Formula	Space group	System	Functional	Remark	Result
Al6As5Sb	R3	-	DFT-HSE06	-	lattice constant a 7.041 Å; lattice constant c 20.05 Å
RuFeRhGa	No. 216	(110) slab, 4.2 Å thin film	PBEsol+DMFT	-	largest lasting moment of a d shell in the paramagnet 2.677 μB; largest instantaneous moment of a d shell 2.889 μB
AgAu3Hg4Se3S	No. 1	-	DFT-r2SCAN	doubtful: it relaxed to a cell whose proportions differ from the given one's by over 8%	hole mass (harmonic mean over directions) 0.392 m_e; energy of mixing from AgAu3Hg4S4 and AgAu3Hg4Se4 in the P-1 structure 2.335 meV/atom
WTi2VC4	No. 160	-	DFT-PBEsol	-	lowest optical phonon at the zone centre (negative if imaginary) 106.2 cm⁻¹